Calculated properties

[r2SCAN] tetragonal LiRh₂NiC (P4/mmm, tetragonal), on the lattice of MgRh2NiC: mean distance to the nearest neighbour = 2.114 Å, mean distance from the Li site to its 12 nearest neighbours = 2.795 Å
[r2SCAN] tetragonal ordered ScMoSn₀.₇₅Ge₀.₂₅ (I4mm, tetragonal), on the lattice of Sc4Nb4Sn3Ge: mean distance to the nearest neighbour = 2.777 Å, mean distance from the Mo site to its 12 nearest neighbours = 3.018 Å